Computed values

crystal & space group & theory & result \\
\hline
BaGeSi$_3$O$_9$ & P$\bar{6}$c2, No. 188 & HSE06 & computed minimum direct band gap 6.21 eV; computed band gap with SOC 5.99 eV \\
Cs2MnSnTe4 & Fddd & r2SCAN+rVV10, with PBEsol+U's ε∞ & highest zone-centre vibrational frequency including the LO shift 209 1/cm; maximum refractive index n over all polarization directions 2.76 \\